Computed values

formula  space group  method  result
CaPd₂P  Pnma  r2SCAN  average Bader volume of Ca 12.6 Å^3; average Bader volume of Pd 19.6 Å^3; average Bader volume of P 17.3 Å^3
BaCa₂Al  P4mm  r2SCAN  average Bader volume of Ba 36.7 Å^3; average Bader volume of Ca 35.2 Å^3; average Bader volume of Al 49.2 Å^3
BaLaMg₁₀  Pmmm  r2SCAN  average Bader volume of Ba 33.0 Å^3; average Bader volume of La 31.6 Å^3; average Bader volume of Mg 26.8 Å^3
Rh₃PdGa₄  Pmmm  r2SCAN  average Bader volume of Rh 16.5 Å^3; average Bader volume of Pd 16.2 Å^3; average Bader volume of Ga 11.2 Å^3
Ni₇Ge₃  C2/m  r2SCAN  average Bader volume of Ni 10.8 Å^3; average Bader volume of Ge 12.5 Å^3
RaCmCl₅  C2/c  r2SCAN+rVV10  average Bader volume of Ra 29.5 Å^3; ⟨V_Bader⟩(Cm) 18.4 Å^3; average Bader volume of Cl 28.1 Å^3
K2Ca3Si3O10  P-1  r2SCAN  average Bader volume of K 18.1 Å^3; average Bader volume of Ca 12.0 Å^3; average Bader volume of Si 2.8 Å^3; average Bader volume of O 16.4 Å^3
HfCu9In2  R-3m  r2SCAN  average Bader volume of Hf 14.9 Å^3; average Bader volume of Cu 12.9 Å^3; average Bader volume of In 18.0 Å^3